When the reaction SiClCH3* → CH3* + SiCl* on Si/Ti-terminated C54-TiSi2(131) (axes a < b < c) is calculated with r2SCAN+rVV10//rev-vdW-DF2 (remark: not checked against measurements), the energy change of the surface reaction, each species adsorbed on its own is -0.02 eV.